Simulation summary

| Formula | Space group | Case | Functional | Result | measured |
|---|---|---|---|---|---|
| D03-ordered triiron aluminide | - | - | PBEsol | electronic density of states near the Fermi level (within about 0.4 eV) 1.049 states/eV per atom; spin polarization around the Fermi energy -18.08 %; largest local magnetic moment (spin contribution) 2.346 μ_B | ordered moment 1.46 μB (for Fe, Fe II site, average) |
| AlTa4B10 | P6/mmm | Ti substitutional on Ta (Ti_Ta) (site 1 of 2), 6.25% Ti substitution | r²SCAN | electronic density of states near the Fermi level (within about 0.4 eV) 0.238 states/eV per atom | - |